Computed values

Pb3ZrTi2O9 (Pm) | PBEsol | heat of formation -2.46 eV per atom
SrBiAs (Cmcm) | HSE06 (remark: doubtful) | D(E) averaged from about 0.4 eV below to about 0.4 eV above EF 0.294 states/eV per atom
PtPd2Al (I4/mcm) | mBEEF (remark: doubtful: it includes the strain energy of another functional's geometry) | heat of formation -0.77 eV per atom
Ti2Co6B(111) (Fm-3m), t_film = 16.7 Å | PBEsol | γ_surf 2.99 J m⁻²